Computed values

We ran r²SCAN+rVV10 on a C atom (bonded to 2 H, N and C; C-N 1.46 Å, C-C 1.53 Å; one of 3 alike) of intact adsorbed Hf(NEtMe)4 on α-cristobalite SiO2(101) with 4.9 F per nm² (coverage 0.61 per nm²) and found that its C-H bond distance is 1.10 angstrom and its vertical position with respect to the top non-H surface atom prior to adsorption is 4.1 angstrom.